DFT results

Q: What does PBE+D3(BJ) give for AuSbS2 (C2/m, monoclinic) (at 2 gigapascals)?
A: The mean atomic volume is 19.8 Å^3/atom.

Q: What does PBEsol give for Cs2HgO2 (I4/mmm, tetragonal) (+2% biaxial (001) strain at constant perpendicular cell length)?
A: The strain energy per atom is 2.997 meV per atom and the mean in-plane stress σ_∥ (positive = tensile) is 0.793 GPa.

Q: What does PBE+D3(BJ) give for tetradymite-type Sb2SeTe2 (-1.5% axial strain in the [11-20] direction)?
A: The strain energy per atom is 1.283 meV per atom and the tension-positive uniaxial stress is -0.920 GPa.

Task: estimate the PET-OMAD-S (machine-learned potential) result for Zr2AlC MAX phase (P63/mmc) (at 3 GPa).
Answer: mean atomic volume 16.5 Å^3/atom

Q: What does rev-vdW-DF2 give for SnGeSb4Te8 (C2/m, monoclinic) (remark: doubtful: the gap is so narrow that the bands may be crossed or inverted)?
A: The calculated energy band gap is 0.12 eV.

Task: estimate the PBEsol result for Sr2HfTiO6 (P4/mmm) (at 2.5 GPa).
Answer: lattice constant a 3.997 Å, c-axis lattice parameter 7.926 Å, ρ 6.526 g cm⁻³, average nearest-neighbour interatomic distance 2.121 Å, shortest Ti nearest-neighbour distance 1.905 Å and maximum first-shell bond length around titanium 1.998 Å

Q: What does GFN1-xTB (tight binding) give for W2Mo2S7Se (P3m1, trigonal) ((0001) plane strained biaxially by +2%) (remark: doubtful: it relaxed to a cell whose proportions differ from the given one's by over 8%)?
A: The mean atomic volume is 18.1 Å^3/atom.

Task: estimate the GFN1-xTB (tight binding) result for NbMoS4 (P-6m2, hexagonal) (remark: doubtful: it relaxed to a cell whose proportions differ from the given one's by over 8%).
Answer: mean atomic volume 17.0 Å^3/atom